Relaxed structures from a DFT study of Ni on Al's site at the threading screw (c-type) dislocation in AlN (P63mc)

They can include metastable forms and reference structures, such as a clean host or a free molecule. Learned potentials proposed many of the starting structures, and made any amorphous part.

The defect in the dipole's cell (Al335N336Ni, charge -1), relaxed in r2SCAN:
672
Lattice="17.0646 -18.8737 2.4891 20.2065 18.8737 -2.4891 0 0 9.9566" pbc="T T T"
N 26.647 11.672 -1.408
N 17.37 11.691 -1.338
N 15.83 14.363 -1.342
N 20.458 11.695 -1.206
N 23.555 11.688 -1.23
N 18.909 14.411 -1.104
Al 14.231 9.906 -1.034
N 22.011 14.401 -1.046
Al 26.674 9.866 -0.864
Al 15.801 7.234 -0.829
Al 17.348 9.901 -0.773
Al 15.787 12.577 -0.846
N 20.457 17.108 -0.791
Al 25.122 7.174 -0.741
Al 20.453 9.891 -0.654
Al 23.564 9.88 -0.686
Al 25.122 12.571 -0.668
Al 17.347 4.511 -0.558
Al 18.899 7.198 -0.65
Al 22.01 7.187 -0.62
Al 18.896 12.593 -0.628
Al 22.009 12.582 -0.572
Al 20.454 4.498 -0.468
Al 23.575 4.483 -0.52
Al 17.33 15.281 -0.523
Al 20.452 15.278 -0.389
Al 18.903 1.811 -0.234
Al 22.017 1.803 -0.228
N 34.405 1.827 -0.225
N 4.917 4.512 -0.105
Al 1.808 0.885 0.098
Al 4.902 0.884 0.096
N 31.247 1.849 0.12
N 7.982 4.623 0.095
Al 14.117 -0.923 0.201
Al 26.625 -0.95 0.208
Al 35.972 0.884 0.151
N 9.335 2.082 0.175
N 32.829 4.505 0.236
Al 7.943 0.931 0.254
Al 32.82 0.935 0.311
N 9.599 7.22 0.395
Al 15.767 -3.582 0.495
Al 25.085 -3.588 0.499
Al 6.457 3.602 0.482
N 11.158 9.911 0.531
N 11.068 -4.51 0.608
N 29.787 -4.519 0.64
Al 29.666 -1.254 0.616
N 11.159 4.516 0.586
Al 11.064 1.504 0.673
N 29.719 4.486 0.722
Al 12.666 -3.534 0.828
Al 7.982 6.361 0.803
N 12.71 7.218 0.753
Al 26.62 -6.307 0.865
Al 28.123 -3.691 0.883
N 31.427 -1.888 0.949
Al 9.45 3.781 0.882
N 28.189 7.179 0.894
N 14.26 9.914 0.868
N 12.871 1.97 1.038
Al 31.324 3.511 0.963
N 26.636 9.868 1.036
N 7.982 -4.494 1.065
N 26.616 4.485 1.133
N 14.28 4.563 1.094
N 15.816 7.221 1.073
N 17.363 9.909 1.128
N 15.815 12.612 1.054
Al 11.132 -6.296 1.188
N 9.564 -1.743 1.232
N 28.156 1.764 1.24
Al 11.119 6.318 1.161
N 25.084 7.181 1.157
N 20.453 9.896 1.247
N 23.545 9.891 1.215
N 25.097 12.59 1.234
Al 9.574 -9.007 1.332
Al 29.741 -6.279 1.254
N 17.343 4.48 1.342
Al 29.779 6.262 1.305
N 18.9 7.189 1.251
N 21.995 7.183 1.282
Al 12.674 9.016 1.307
N 18.913 12.608 1.273
N 22.004 12.599 1.329
N 4.906 -4.481 1.354
N 20.44 4.476 1.434
N 23.54 4.473 1.383
N 17.375 15.312 1.375
Al 9.567 -3.626 1.52
Al 31.306 -3.591 1.531
N 6.434 -1.778 1.535
Al 28.223 8.965 1.479
Al 14.224 11.712 1.455
N 20.464 15.303 1.511
Al 8.019 -6.311 1.561
N 34.395 -1.746 1.624
N 15.766 1.753 1.578
N 25.069 1.769 1.576
Al 28.199 3.605 1.59
Al 12.703 3.691 1.556
Al 14.235 6.356 1.57
Al 15.785 9.021 1.614
N 3.357 -1.772 1.675
N 18.876 1.772 1.667
N 21.982 1.771 1.674
Al 26.662 6.285 1.65
Al 25.107 8.973 1.726
Al 26.655 11.641 1.674
Al 17.339 11.7 1.741
Al 15.781 14.393 1.723
Al 17.333 6.305 1.81
Al 18.892 8.996 1.797
Al 22.001 8.987 1.836
Al 23.557 11.678 1.847
Al 6.472 -3.615 1.924
Al 15.771 3.613 1.913
Al 20.444 6.295 1.912
Al 23.554 6.287 1.863
Al 20.448 11.688 1.871
N 17.297 -0.928 1.989
N 20.416 -0.923 1.973
N 23.516 -0.93 1.997
N 1.804 0.925 1.999
N 4.906 0.931 2.002
N 35.958 0.933 2.047
Al 25.109 3.6 1.965
Al 18.895 14.385 1.975
Al 22.007 14.377 2.032
Al 3.36 -3.603 2.081
N 14.092 -0.975 2.12
N 26.567 -0.959 2.082
N 7.949 0.942 2.119
Al 18.883 3.604 2.072
Al 21.996 3.599 2.087
Al 7.884 -0.886 2.231
Al 32.756 -0.935 2.219
Al 10.671 -0.715 2.208
Al 29.368 0.831 2.178
Al 14.135 0.95 2.187
Al 26.57 0.883 2.236
N 32.777 0.97 2.222
N 18.871 -14.374 2.341
N 18.867 -3.611 2.256
N 21.982 -3.613 2.265
Al 4.896 -0.912 2.343
N 29.504 -0.887 2.34
Al 17.315 0.913 2.334
Al 23.533 0.909 2.346
Al 20.459 17.071 2.282
N 15.751 -14.371 2.444
N 20.427 -6.295 2.434
N 15.749 -3.619 2.391
N 25.094 -3.623 2.402
Al 1.801 -0.909 2.383
Al 35.952 -0.908 2.375
Al 20.43 0.911 2.363
N 10.974 1.002 2.434
N 6.476 3.626 2.389
N 17.315 -11.689 2.524
N 20.427 -11.676 2.488
N 18.872 -8.99 2.522
N 21.98 -8.974 2.549
N 17.315 -6.302 2.493
N 23.543 -6.299 2.523
N 23.524 -11.637 2.602
N 15.762 -9.008 2.64
N 14.196 -11.685 2.709
N 25.102 -8.981 2.724
N 14.206 -6.344 2.697
N 12.637 -3.685 2.734
Al 15.74 -1.768 2.728
Al 18.866 -1.78 2.66
Al 21.972 -1.781 2.668
Al 3.355 1.783 2.682
N 9.555 3.704 2.741
N 8.027 6.335 2.704
N 26.655 -6.306 2.764
N 28.196 -3.649 2.752
Al 25.057 -1.782 2.762
Al 6.437 1.789 2.778
Al 34.389 1.76 2.812
Al 17.319 -15.295 2.889
Al 20.424 -15.293 2.861
N 12.641 -9 2.899
Al 20.428 -4.476 2.906
N 31.293 3.65 2.871
Al 18.876 -12.597 3.04
N 11.077 -11.689 3.019
Al 17.326 -4.481 2.966
Al 23.532 -4.478 2.984
Al 28.131 -1.788 3.024
Al 9.494 1.858 3.047
Al 4.909 4.49 2.97
Al 14.213 -15.293 3.067
Al 15.773 -12.6 3.15
Al 21.973 -12.58 3.081
Al 20.428 -9.884 3.108
Al 18.881 -7.184 3.07
Al 21.978 -7.171 3.091
N 11.085 -6.31 3.089
N 11.16 6.29 3.063
Al 17.332 -9.902 3.151
Al 23.519 -9.858 3.217
N 9.535 -9 3.231
Al 15.788 -7.212 3.199
N 29.786 -6.25 3.153
Al 14.242 -4.544 3.18
Al 26.625 -4.49 3.241
Al 7.979 4.532 3.226
N 29.735 6.281 3.204
N 12.711 8.988 3.207
Al 14.227 -9.903 3.338
Al 25.08 -7.178 3.261
Al 12.725 -1.962 3.319
Al 32.886 4.507 3.299
Al 12.668 -12.603 3.403
N 9.427 -3.729 3.389
N 28.193 8.975 3.38
N 14.266 11.693 3.353
Al 26.638 -9.858 3.463
Al 12.679 -7.213 3.486
N 7.96 -6.337 3.462
N 31.367 -3.493 3.458
Al 31.343 1.919 3.471
N 12.671 3.533 3.454
N 28.074 3.693 3.475
N 14.249 6.284 3.465
Al 9.567 7.209 3.466
N 15.807 8.991 3.513
Al 11.122 -9.911 3.639
Al 28.193 -7.157 3.565
N 26.611 6.314 3.554
N 25.083 8.985 3.627
Al 11.126 9.911 3.608
N 17.365 11.693 3.639
N 26.638 11.661 3.576
N 15.83 14.395 3.62
Al 11.102 -4.523 3.674
Al 29.739 -4.434 3.707
Al 11.076 4.51 3.683
N 17.346 6.277 3.709
N 18.903 8.984 3.698
N 21.996 8.985 3.738
N 23.551 11.694 3.749
Al 9.568 -7.221 3.848
N 6.434 -3.58 3.834
N 10.965 -1.371 3.803
N 29.62 1.349 3.832
N 15.785 3.57 3.804
Al 29.747 4.479 3.783
N 20.442 6.278 3.812
N 23.532 6.278 3.766
Al 12.664 7.208 3.842
N 20.457 11.695 3.773
N 25.065 3.58 3.872
Al 14.226 9.907 3.946
N 18.916 14.406 3.877
N 22.015 14.404 3.934
N 3.348 -3.574 3.981
N 18.883 3.578 3.971
N 21.978 3.576 3.987
Al 28.221 7.181 3.967
N 7.908 -0.868 4.077
N 32.892 -0.849 4.145
N 14.126 0.87 4.101
N 26.57 0.883 4.112
Al 14.199 4.5 4.148
Al 15.776 7.206 4.149
Al 26.665 9.863 4.119
Al 15.787 12.593 4.125
Al 7.97 -4.602 4.181
Al 9.29 -2.059 4.21
N 4.889 -0.876 4.242
N 17.307 0.88 4.227
N 23.516 0.88 4.247
Al 26.622 4.56 4.247
Al 25.097 7.202 4.242
Al 17.338 9.897 4.204
N 20.482 17.11 4.185
N 1.809 -0.877 4.281
N 35.989 -0.867 4.268
N 20.423 0.883 4.262
Al 12.466 1.776 4.261
Al 28.021 2.011 4.329
Al 18.885 7.196 4.327
Al 20.446 9.891 4.324
Al 23.555 9.89 4.294
Al 25.12 12.575 4.311
Al 4.905 -4.508 4.432
Al 31.396 -1.835 4.443
Al 17.314 4.502 4.417
Al 21.996 7.193 4.36
Al 18.896 12.59 4.353
Al 22.007 12.585 4.408
Al 20.434 4.5 4.51
Al 23.541 4.499 4.462
Al 17.347 15.288 4.453
N 15.803 -1.825 4.623
N 18.887 -1.81 4.559
N 21.99 -1.809 4.569
N 3.385 1.812 4.582
Al 15.709 1.808 4.598
Al 20.46 15.28 4.589
Al 6.437 -1.811 4.672
N 25.1 -1.806 4.662
Al 34.415 -1.797 4.664
N 6.521 1.813 4.68
Al 18.863 1.811 4.736
Al 25.077 1.811 4.681
N 34.443 1.827 4.71
N 17.317 -15.261 4.789
N 20.431 -15.26 4.762
N 20.438 -4.497 4.807
Al 3.354 -1.809 4.76
Al 21.981 1.809 4.755
N 18.879 -12.578 4.941
N 17.329 -4.51 4.866
N 23.559 -4.497 4.885
N 28.157 -1.868 4.889
N 9.699 1.864 4.904
N 4.941 4.504 4.873
N 14.197 -15.259 4.963
N 21.99 -12.565 4.983
N 20.437 -9.881 5.01
N 18.883 -7.195 4.971
N 21.995 -7.183 4.992
N 15.762 -12.58 5.05
N 17.329 -9.9 5.052
N 23.546 -9.866 5.117
N 15.786 -7.235 5.098
N 14.266 -4.621 5.077
N 26.674 -4.517 5.135
Al 17.346 -0.88 5.061
Al 20.439 -0.881 5.053
Al 23.54 -0.878 5.082
Al 1.824 0.886 5.076
Al 4.938 0.882 5.085
Al 35.997 0.886 5.12
N 8.059 4.524 5.117
Al 17.312 -17.094 5.192
N 14.208 -9.892 5.238
N 25.112 -7.192 5.16
N 12.915 -2.08 5.152
Al 14.306 -0.928 5.227
Al 26.66 -0.871 5.177
Al 8.132 0.926 5.184
N 32.865 4.547 5.199
N 12.649 -12.562 5.3
Al 18.888 -3.578 5.335
Al 21.992 -3.575 5.343
Al 32.957 0.917 5.335
N 31.461 1.929 5.324
Al 18.874 -14.396 5.418
N 26.671 -9.875 5.363
N 12.649 -7.216 5.389
N 9.612 7.208 5.364
Al 15.768 -14.402 5.521
N 11.091 -9.903 5.54
N 28.235 -7.184 5.463
Al 20.435 -6.274 5.513
Al 15.791 -3.598 5.457
Al 25.098 -3.567 5.483
Al 6.481 3.586 5.477
N 11.157 9.902 5.507
Al 17.33 -11.702 5.602
Al 20.427 -11.685 5.566
Al 18.883 -8.987 5.599
Al 21.979 -8.969 5.629
Al 17.339 -6.29 5.568
Al 23.54 -6.269 5.603
N 11.09 -4.512 5.573
N 29.818 -4.477 5.601
N 11.18 4.512 5.577
Al 23.516 -11.66 5.689
Al 15.792 -9.013 5.721
N 9.539 -7.212 5.749
Al 11.187 -1.499 5.653
N 29.729 4.496 5.676
N 12.706 7.206 5.739
Al 14.229 -11.693 5.785
Al 25.084 -8.971 5.803
Al 14.267 -6.356 5.79
Al 26.639 -6.274 5.843
Al 28.178 -3.55 5.825
Ni 29.707 -1.383 5.793
Al 29.824 0.944 5.815
Al 9.582 3.538 5.802
Al 8.021 6.306 5.775
N 14.26 9.905 5.845
Al 12.8 -3.777 5.864
N 28.19 7.19 5.869
Al 12.677 -9.009 5.977
N 9.38 -1.966 6.023
Al 31.375 3.642 5.978
N 14.268 4.497 6.031
N 15.81 7.202 6.045
N 26.647 9.889 6.018
N 15.824 12.598 6.025
Al 11.121 -11.701 6.102
N 7.97 -4.558 6.085
N 25.091 7.188 6.143
N 17.363 9.899 6.104
Al 11.13 -6.313 6.154
Al 29.741 -6.252 6.222
N 12.685 1.747 6.199
N 28.155 1.838 6.166
N 26.642 4.496 6.151
Al 11.116 6.299 6.151
N 18.902 7.187 6.229
N 20.455 9.896 6.226
N 23.55 9.896 6.195
N 25.108 12.601 6.21
Al 9.575 -9.008 6.309
N 4.906 -4.475 6.332
N 17.344 4.484 6.32
Al 29.779 6.272 6.272
N 21.999 7.183 6.262
Al 12.675 9.007 6.285
N 18.915 12.605 6.253
N 22.01 12.601 6.308
N 31.478 -1.744 6.374
N 20.447 4.476 6.412
N 23.549 4.468 6.363
Al 14.228 11.702 6.427
N 17.372 15.315 6.356
Al 9.547 -3.685 6.544
N 15.816 1.781 6.503
Al 12.682 3.629 6.487
Al 14.23 6.314 6.524
Al 28.229 8.975 6.458
N 20.471 15.303 6.488
Al 8.013 -6.35 6.563
Al 31.311 -3.59 6.584
N 34.481 -1.752 6.563
N 6.486 -1.749 6.569
N 25.127 1.746 6.581
N 18.896 1.774 6.639
Al 28.243 3.605 6.619
Al 26.671 6.297 6.645
Al 15.783 9.007 6.587
N 3.377 -1.767 6.661
N 22.004 1.768 6.657
Al 25.115 8.984 6.707
Al 17.342 11.69 6.718
Al 26.678 11.674 6.652
Al 15.793 14.368 6.72
Al 17.335 6.305 6.788
Al 23.561 6.286 6.844
Al 18.894 8.994 6.775
Al 22.006 8.988 6.815
Al 20.453 11.688 6.85
Al 23.567 11.684 6.825
Al 6.479 -3.609 6.903
Al 15.778 3.618 6.89
Al 25.126 3.589 6.945
Al 20.447 6.294 6.89
N 17.344 -0.927 6.967
N 20.445 -0.922 6.954
N 23.563 -0.93 6.979
N 1.83 0.928 6.977
N 4.95 0.932 6.98
N 35.994 0.938 7.024
Al 18.89 3.606 7.047
Al 18.898 14.386 6.95
Al 22.017 14.379 7.009
N 17.335 -17.058 7.091
Al 3.367 -3.6 7.064
N 14.302 -0.938 7.092
N 26.729 -0.95 7.083
N 8.157 0.978 7.104
Al 22.006 3.598 7.069
N 18.883 -3.612 7.236
N 21.997 -3.611 7.243
Al 8.117 -0.946 7.173
Al 32.974 -0.868 7.246
Al 11.576 0.725 7.179
Al 14.365 0.89 7.2
Al 26.751 0.925 7.222
N 32.933 0.964 7.197
N 18.882 -14.375 7.32
Al 4.937 -0.908 7.325
Al 17.355 0.915 7.308
Al 20.452 0.912 7.341
Al 23.575 0.908 7.331
Al 20.477 17.069 7.266
N 15.761 -14.371 7.422
N 20.435 -6.297 7.413
N 15.773 -3.622 7.363
N 25.12 -3.611 7.378
N 11.28 -0.992 7.409
Al 1.824 -0.907 7.363
Al 35.997 -0.904 7.364
N 6.498 3.622 7.373
N 17.321 -11.688 7.503
N 20.437 -11.681 7.467
N 18.878 -8.992 7.501
N 21.99 -8.982 7.529
N 17.324 -6.306 7.47
N 23.552 -6.294 7.502
N 23.549 -11.667 7.586
N 15.768 -9.003 7.621
Al 18.895 -1.781 7.643
Al 22.004 -1.779 7.647
N 14.207 -11.672 7.686
N 25.109 -8.982 7.701
N 14.222 -6.331 7.691
N 26.669 -6.294 7.736
N 12.694 -3.699 7.723
N 28.256 -3.602 7.718
Al 15.813 -1.785 7.749
Al 25.137 -1.763 7.724
Al 3.381 1.784 7.656
Al 6.509 1.772 7.713
N 9.611 3.688 7.708
N 8.04 6.345 7.667
Al 20.438 -15.293 7.839
Al 34.447 1.782 7.833
N 31.289 3.598 7.846
Al 17.329 -15.294 7.868
N 12.645 -8.993 7.877
Al 17.34 -4.487 7.941
Al 20.441 -4.477 7.885
Al 14.224 -15.292 8.041
Al 18.883 -12.597 8.019
N 11.086 -11.679 8.003
Al 18.887 -7.186 8.049
Al 23.551 -4.469 7.961
Al 12.755 -1.852 8.024
N 29.737 0.708 8.011
Al 4.92 4.484 7.952
Al 15.778 -12.598 8.127
Al 21.985 -12.588 8.062
Al 17.336 -9.901 8.131
Al 20.434 -9.887 8.087
Al 21.987 -7.174 8.069
N 11.09 -6.285 8.055
N 29.779 -6.273 8.124
Al 28.291 -1.751 8.112
N 11.164 6.311 8.053
Al 23.532 -9.873 8.194
N 9.54 -8.983 8.21
Al 15.798 -7.209 8.186
Al 25.09 -7.173 8.234
Al 14.27 -4.528 8.207
Al 26.659 -4.467 8.197
Al 31.326 1.741 8.215
Al 8.006 4.546 8.155
N 29.74 6.253 8.176
N 12.713 8.997 8.185
Al 14.232 -9.895 8.319
Al 9.522 1.965 8.297
Al 32.878 4.466 8.298
N 14.268 11.684 8.327
Al 12.686 -12.581 8.388
Al 26.639 -9.871 8.44
N 9.578 -3.527 8.443
N 12.823 3.732 8.357
N 14.29 6.339 8.425
Al 9.569 7.212 8.449
N 28.197 8.963 8.359
Al 12.682 -7.203 8.46
Al 28.19 -7.17 8.542
N 8 -6.28 8.459
N 31.36 -3.617 8.451
N 28.214 3.499 8.518
N 26.648 6.255 8.54
N 15.82 9.005 8.488
Al 11.124 -9.901 8.62
Al 11.146 4.524 8.642
N 25.097 8.97 8.605
Al 11.124 9.905 8.587
Al 11.174 -4.505 8.671
Al 29.738 -4.483 8.704
N 29.848 -0.697 8.684
N 17.36 6.286 8.691
N 23.548 6.265 8.743
N 18.91 8.985 8.677
N 22.003 8.981 8.716
Al 9.585 -7.202 8.839
N 6.464 -3.565 8.795
N 11.284 1.379 8.777
N 25.101 3.549 8.838
N 15.817 3.583 8.8
Al 29.802 4.456 8.786
N 20.453 6.276 8.79
Al 12.681 7.221 8.808
N 18.906 3.577 8.948
N 3.364 -3.574 8.963
Al 31.479 -1.817 9.048
N 14.342 0.873 9.047
N 22.001 3.571 8.967
Al 28.233 7.165 8.952
Al 8.05 -4.495 9.139
N 8.124 -0.866 9.089
N 33.008 -0.809 9.106
N 26.714 0.828 9.127
Al 14.28 4.605 9.146
N 4.943 -0.876 9.218
N 17.365 0.88 9.208
N 20.453 0.881 9.24
N 23.565 0.872 9.226
Al 12.96 2.063 9.182
Al 26.696 4.459 9.204
Al 9.782 -1.773 9.253
N 1.829 -0.879 9.261
N 36.01 -0.873 9.263
Al 28.411 1.685 9.259
Al 4.934 -4.497 9.407
N 18.864 -1.808 9.543
N 21.981 -1.811 9.545
Al 6.541 -1.804 9.588
N 25.08 -1.834 9.617
N 3.359 1.813 9.555
N 6.444 1.828 9.609
Al 15.816 1.814 9.639
Al 25.17 1.781 9.63
N 20.443 -15.259 9.739
Al 3.388 -1.807 9.73
N 15.727 -1.809 9.651
Al 34.431 -1.793 9.683
N 17.326 -15.257 9.768
N 17.305 -4.502 9.845
N 20.427 -4.496 9.785
N 14.212 -15.255 9.941
N 18.88 -12.574 9.919
N 23.545 -4.504 9.862
N 12.546 -1.86 9.882
N 15.763 -12.574 10.027
N 21.993 -12.57 9.962
N 17.321 -9.89 10.031
N 20.433 -9.881 9.988
N 18.873 -7.191 9.95
N 21.987 -7.185 9.969
N 28.091 -2.044 9.977
Al 20.43 -0.883 10.029
N 23.542 -9.87 10.091
N 15.761 -7.206 10.084
N 25.099 -7.207 10.134
N 26.637 -4.572 10.094
N 14.187 -4.521 10.098
Al 17.312 -0.879 10.05
Al 23.538 -0.888 10.051
Al 17.336 -17.089 10.173
N 14.201 -9.893 10.218
N 12.647 -12.588 10.287
N 26.668 -9.876 10.342
Al 18.874 -3.578 10.312
Al 21.983 -3.577 10.32
Al 18.882 -14.393 10.397
N 12.635 -7.208 10.359
N 28.228 -7.196 10.444
Al 15.775 -14.393 10.499
Al 20.429 -11.686 10.543
N 11.089 -9.906 10.518
Al 20.428 -6.274 10.49
Al 17.329 -11.695 10.58
Al 18.879 -8.984 10.578
Al 21.976 -8.971 10.605
Al 17.327 -6.283 10.55
Al 23.532 -6.276 10.578
Al 23.521 -11.662 10.659
Al 15.78 -8.999 10.699
N 9.542 -7.206 10.736
Al 14.225 -11.699 10.766
Al 25.078 -8.98 10.779
Al 14.226 -6.303 10.762
Al 12.673 -9.002 10.955
Al 11.12 -11.709 11.077
N 17.316 -17.06 12.073
